Computed values

With rev-vdW-DF2, we obtain for EtCpH adsorbed on Si-terminated CoSi2(111) (EtCpH: 1-ethylcyclopentadiene) a shortest interfacial C–Si bond, adsorbate C to surface Si of 1.94 Å, a shortest interfacial C–Co bond, adsorbate C to surface Co of 2.19 Å and a longest C-C bond length in the adsorbate of 1.56 Å.
Calculations on C2H2(ads) on the mixed Ni–Si termination of NiSi(010) (unit cell edges b < a < c) with rev-vdW-DF2 yield a shortest interfacial C–Si bond, adsorbate C to surface Si of 1.86 Å, a shortest interfacial C–Ni bond, adsorbate C to surface Ni of 2.17 Å, a d_C–H of the adsorbed species of 1.10 Å and an adsorbate C–C bond length of 1.39 Å.
With rev-vdW-DF2, we obtain for CH2CHCHC adsorbed on Si-terminated hexagonal MoSi2(10-11) a shortest interfacial C–Si bond, adsorbate C to surface Si of 1.91 Å, a shortest interfacial C–Mo bond, adsorbate C to surface Mo of 2.57 Å, a longest C-C bond length in the adsorbate of 1.49 Å and a maximum C-H bond length within the adsorbate of 1.11 Å.
With rev-vdW-DF2, we obtain for CCHCHC adsorbed on the (131) surface of C54-phase TiSi2 with mixed Si/Ti termination (lattice parameters a < b < c) a shortest interfacial C–Si bond, adsorbate C to surface Si of 1.89 Å, a shortest interfacial C–Ti bond, adsorbate C to surface Ti of 2.04 Å, a longest C-C bond length in the adsorbate of 1.44 Å and a d_C–H of the adsorbed species of 1.10 Å.
With rev-vdW-DF2, we obtain for C2H2 on Si-terminated tetragonal WSi2(112) a shortest interfacial C–Si bond, adsorbate C to surface Si of 1.84 Å, a shortest interfacial C–W bond, adsorbate C to surface W of 2.33 Å, a maximum C-H bond length within the adsorbate of 1.11 Å and an adsorbate C–C bond length of 1.44 Å.